Calculated properties

| crystal | symmetry | method | result | measured |
|---|---|---|---|---|
| tetragonal AgInSe2 | - | LDA | isotropic shear modulus μ (Hill approximation) 15.63 GPa; Young's modulus (Voigt–Reuss–Hill average) 43.13 GPa; stiffness matrix element C11 72.47 GPa; stiffness matrix element C12 54.07 GPa; stiffness matrix element C13 53.51 GPa; stiffness matrix element C33 70.78 GPa | - |
| Al7InN4P4 | Cm | PET-OMat-S (machine-learned potential) | isotropic shear modulus μ (Hill approximation) 59.63 GPa; Young's modulus (Voigt–Reuss–Hill average) 152.3 GPa; Γ-point frequency of the computational cell's topmost phonon branch 628.0 cm^-1; mixing energy relative to In2NP and Al2NP in the Pmc21 structure 36.83 meV atom⁻¹ | - |
| ordered H2Mg0.5Cd0.5O2 | C2/m, #12 | PBE+D3(BJ) | isotropic shear modulus μ (Hill approximation) 30.54 GPa; Young's modulus (Voigt–Reuss–Hill average) 76.98 GPa; Γ-point frequency of the computational cell's topmost phonon branch 3728 cm^-1; mixing energy relative to H2CdO2 and H2MgO2 in the P-3m1 structure 13.38 meV atom⁻¹; VRH Poisson's ratio 0.260 | - |
| InGaAsBi | R3m, #160 | PET-OMAD-S (machine-learned potential) | isotropic shear modulus μ (Hill approximation) 18.15 GPa; Young's modulus (Voigt–Reuss–Hill average) 47.81 GPa; stiffness matrix element C11 68.13 GPa; stiffness matrix element C12 31.32 GPa; stiffness matrix element C13 27.50 GPa; stiffness matrix element C33 85.00 GPa | - |
| Al5GaAs6 | P31m, #157 | PET-MAD-S 1.6 (machine-learned potential) | isotropic shear modulus μ (Hill approximation) 39.58 GPa; Young's modulus (Voigt–Reuss–Hill average) 99.51 GPa; mixing energy relative to GaAs and AlAs in the P63mc structure 1.533 meV atom⁻¹ | - |
| ScCu3In2O6 | C2/m, #12 | PBEsol | isotropic shear modulus μ (Hill approximation) 37.73 GPa; Young's modulus (Voigt–Reuss–Hill average) 103.7 GPa | - |
| ordered Hf0.5Ti0.5VO4 | Pm, #6 | PET-OMat-S (machine-learned potential) | isotropic shear modulus μ (Hill approximation) 24.75 GPa; Young's modulus (Voigt–Reuss–Hill average) 67.45 GPa; Γ-point frequency of the computational cell's topmost phonon branch 954.7 cm^-1; mixing energy relative to TiVO4 and HfVO4 in the Pmc21 structure 0.577 meV atom⁻¹; VRH Poisson's ratio 0.363; longitudinal wave velocity of the polycrystalline aggregate 5.680 km/s | - |
| PtPdTe4 | P21/c | PET-OMAD-S (machine-learned potential) | isotropic shear modulus μ (Hill approximation) 19.95 GPa; Young's modulus (Voigt–Reuss–Hill average) 55.68 GPa; VRH Poisson's ratio 0.396; longitudinal wave velocity of the polycrystalline aggregate 3.503 km/s; v_t (polycrystal) 1.455 km/s; Θ_D (elastic) 170.2 K | - |
| ScInN2 | P3m1 | PET-OMAD-S (machine-learned potential) | isotropic shear modulus μ (Hill approximation) 33.95 GPa; Young's modulus (Voigt–Reuss–Hill average) 91.71 GPa; stiffness matrix element C11 223.6 GPa; stiffness matrix element C12 130.5 GPa; stiffness matrix element C13 113.1 GPa; stiffness matrix element C33 86.12 GPa | - |
| ordered Rb0.5K0.5Br | P4/mmm, #123 | PBE | isotropic shear modulus μ (Hill approximation) 6.54 GPa; Young's modulus (Voigt–Reuss–Hill average) 17.10 GPa; stiffness matrix element C11 35.66 GPa; stiffness matrix element C12 4.07 GPa; stiffness matrix element C13 4.26 GPa; stiffness matrix element C33 36.10 GPa | - |
| Sn3Si8Ge | P31m, #157 | PET-OMat-S (machine-learned potential) | isotropic shear modulus μ (Hill approximation) 41.07 GPa; Young's modulus (Voigt–Reuss–Hill average) 101.5 GPa; Γ-point frequency of the computational cell's topmost phonon branch 440.3 cm^-1; mixing energy relative to SnGe3 and SnSi3 in the P3m1 structure 5.158 meV atom⁻¹; VRH Poisson's ratio 0.236; Vickers hardness (empirical model) 6.202 GPa | - |
| Na2Ag3Cl5 | C2/m, #12 | PET-OMAD-S (machine-learned potential) | isotropic shear modulus μ (Hill approximation) 11.94 GPa; Young's modulus (Voigt–Reuss–Hill average) 32.60 GPa | - |
| Lu3YO6 | Pm, #6 | SevenNet-l3i5+D3(BJ) (machine-learned potential) | isotropic shear modulus μ (Hill approximation) 47.01 GPa; Young's modulus (Voigt–Reuss–Hill average) 127.8 GPa; VRH Poisson's ratio 0.359; longitudinal wave velocity of the polycrystalline aggregate 4.807 km/s; v_t (polycrystal) 2.254 km/s; Θ_D (elastic) 323.5 K | - |
| RbKNiF6 | F-43m, #216 | SevenNet-l3i5 (machine-learned potential) | isotropic shear modulus μ (Hill approximation) 5.85 GPa; Young's modulus (Voigt–Reuss–Hill average) 15.90 GPa; Γ-point frequency of the computational cell's topmost phonon branch 512.5 cm^-1; mixing energy relative to K2NiF6 and Rb2NiF6 in the Fm-3m structure 3.666 meV atom⁻¹ | - |
| Sc2AlN3 | C2/m, #12 | MACE-MPA-0 (machine-learned potential) | isotropic shear modulus μ (Hill approximation) 139.8 GPa; Young's modulus (Voigt–Reuss–Hill average) 345.5 GPa; VRH Poisson's ratio 0.236; longitudinal wave velocity of the polycrystalline aggregate 9.853 km/s; v_t (polycrystal) 5.793 km/s; Θ_D (elastic) 871.3 K | - |
| In2AgAu5O4 | Pm, #6 | SevenNet-0 (machine-learned potential) | isotropic shear modulus μ (Hill approximation) 13.96 GPa; Young's modulus (Voigt–Reuss–Hill average) 39.84 GPa; Γ-point frequency of the computational cell's topmost phonon branch 852.4 cm^-1 | - |
| BiSbSe3 | R3m, #160 | PET-OMat-S+D3(BJ) (machine-learned potential) | isotropic shear modulus μ (Hill approximation) 19.35 GPa; Young's modulus (Voigt–Reuss–Hill average) 49.84 GPa; stiffness matrix element C11 76.98 GPa; stiffness matrix element C12 24.88 GPa; stiffness matrix element C13 26.59 GPa; stiffness matrix element C33 49.67 GPa | - |
| ordered In0.75Ga0.25As0.25P0.75 | Pm, #6 | MACE-MPA-0+D3(BJ) (machine-learned potential) | isotropic shear modulus μ (Hill approximation) 28.41 GPa; Young's modulus (Voigt–Reuss–Hill average) 75.07 GPa; mixing energy relative to In3GaP4 and In3GaAs4 in the Amm2 structure 2.977 meV atom⁻¹; VRH Poisson's ratio 0.321; Vickers hardness (empirical model) 4.290 GPa; longitudinal wave velocity of the polycrystalline aggregate 4.736 km/s | - |
| ScYO3 | R32 | PBEsol | isotropic shear modulus μ (Hill approximation) 71.56 GPa; Young's modulus (Voigt–Reuss–Hill average) 187.4 GPa; stiffness matrix element C11 294.6 GPa; stiffness matrix element C12 149.3 GPa; stiffness matrix element C13 106.8 GPa; stiffness matrix element C33 203.5 GPa | - |
| MgAu2PbSn2 | R3m, #160 | PET-MAD-S 1.6 (machine-learned potential) | isotropic shear modulus μ (Hill approximation) 22.03 GPa; Young's modulus (Voigt–Reuss–Hill average) 59.28 GPa; stiffness matrix element C11 95.22 GPa; stiffness matrix element C12 47.02 GPa; stiffness matrix element C13 50.64 GPa; stiffness matrix element C33 87.13 GPa | - |
| BaSrScTaO6 | F-43m | SevenNet-l3i5 (machine-learned potential) | isotropic shear modulus μ (Hill approximation) 86.59 GPa; Young's modulus (Voigt–Reuss–Hill average) 217.7 GPa; Γ-point frequency of the computational cell's topmost phonon branch 805.7 cm^-1; VRH Poisson's ratio 0.257; longitudinal wave velocity of the polycrystalline aggregate 6.394 km/s; v_t (polycrystal) 3.657 km/s | - |
| Li5Al4 | P-3m1 | SevenNet-0 (machine-learned potential) | isotropic shear modulus μ (Hill approximation) 16.05 GPa; Young's modulus (Voigt–Reuss–Hill average) 42.31 GPa; stiffness matrix element C11 79.90 GPa; stiffness matrix element C12 28.50 GPa; stiffness matrix element C13 14.09 GPa; stiffness matrix element C33 77.16 GPa | - |
| Sc3BiO6 | R3, #146 | MACE-MPA-0 (machine-learned potential) | isotropic shear modulus μ (Hill approximation) 64.00 GPa; Young's modulus (Voigt–Reuss–Hill average) 167.5 GPa; stiffness matrix element C11 248.6 GPa; stiffness matrix element C12 124.3 GPa; stiffness matrix element C13 92.10 GPa; stiffness matrix element C33 208.1 GPa | - |
| HfGeSi4N8 | P1, #1 | PET-MAD-S 1.6 (machine-learned potential) | isotropic shear modulus μ (Hill approximation) 92.69 GPa; Young's modulus (Voigt–Reuss–Hill average) 242.2 GPa; Γ-point frequency of the computational cell's topmost phonon branch 978.8 cm^-1; mixing energy relative to GeSi2N4 and HfSi2N4 in the Cc structure 58.16 meV atom⁻¹ | - |
| SnSi3GeC5 | C2221 | MACE-MPA-0 (machine-learned potential) | isotropic shear modulus μ (Hill approximation) 111.3 GPa; Young's modulus (Voigt–Reuss–Hill average) 276.6 GPa; Γ-point frequency of the computational cell's topmost phonon branch 779.0 cm^-1; mixing energy relative to SnSi4C5 and SnGe4C5 in the I-4m2 structure 13.36 meV atom⁻¹; VRH Poisson's ratio 0.243; Vickers hardness (empirical model) 16.80 GPa | - |
| YScTa2O8 | P2, #3 | MACE-MPA-0+D3(BJ) (machine-learned potential) | isotropic shear modulus μ (Hill approximation) 35.11 GPa; Young's modulus (Voigt–Reuss–Hill average) 96.81 GPa; Γ-point frequency of the computational cell's topmost phonon branch 805.1 cm^-1; mixing energy relative to ScTaO4 and YTaO4 in the P2/c structure 18.73 meV atom⁻¹; VRH Poisson's ratio 0.379; longitudinal wave velocity of the polycrystalline aggregate 5.069 km/s | - |
| ordered Na0.5Li0.5YSe2 | C2/m, #12 | MACE-MPA-0 (machine-learned potential) | isotropic shear modulus μ (Hill approximation) 22.59 GPa; Young's modulus (Voigt–Reuss–Hill average) 56.53 GPa; VRH Poisson's ratio 0.251; longitudinal wave velocity of the polycrystalline aggregate 3.943 km/s; v_t (polycrystal) 2.272 km/s; Θ_D (elastic) 257.4 K | - |
| AlFeCoNi | I4/mmm, #139 | EAM (force field) | isotropic shear modulus μ (Hill approximation) 56.63 GPa; Young's modulus (Voigt–Reuss–Hill average) 149.3 GPa; Γ-point frequency of the computational cell's topmost phonon branch 349.2 cm^-1; mixing energy relative to Fe2CoNi and Al2CoNi in the P4/mmm structure -90.98 meV atom⁻¹; VRH Poisson's ratio 0.318; longitudinal wave velocity of the polycrystalline aggregate 5.584 km/s | - |
| CuAlAsI | I2_12_12_1, #24 | PBE | isotropic shear modulus μ (Hill approximation) 20.55 GPa; Young's modulus (Voigt–Reuss–Hill average) 52.12 GPa | - |
| ordered Ba0.5Sr0.5HfO3 | Amm2, #38 | PBEsol | isotropic shear modulus μ (Hill approximation) 95.75 GPa; Young's modulus (Voigt–Reuss–Hill average) 238.6 GPa; Γ-point frequency of the computational cell's topmost phonon branch 787.4 cm^-1; VRH Poisson's ratio 0.246; longitudinal wave velocity of the polycrystalline aggregate 5.950 km/s; v_t (polycrystal) 3.454 km/s | - |
| ordered In0.2Ga0.4Al0.4As | Imm2, #44 | PET-OMAD-S (machine-learned potential) | isotropic shear modulus μ (Hill approximation) 32.68 GPa; Young's modulus (Voigt–Reuss–Hill average) 83.54 GPa; VRH Poisson's ratio 0.278; Vickers hardness (empirical model) 4.935 GPa; longitudinal wave velocity of the polycrystalline aggregate 4.726 km/s; v_t (polycrystal) 2.621 km/s | - |
| FeCoNi | I4mm, #107 | PET-OMat-S (machine-learned potential) | isotropic shear modulus μ (Hill approximation) 56.86 GPa; Young's modulus (Voigt–Reuss–Hill average) 153.6 GPa; stiffness matrix element C11 317.3 GPa; stiffness matrix element C12 66.26 GPa; stiffness matrix element C13 132.4 GPa; stiffness matrix element C33 244.6 GPa | FeCoNi (Fm-3m): shear modulus 60 GPa (polycrystal), Young's modulus 162 GPa (polycrystal) |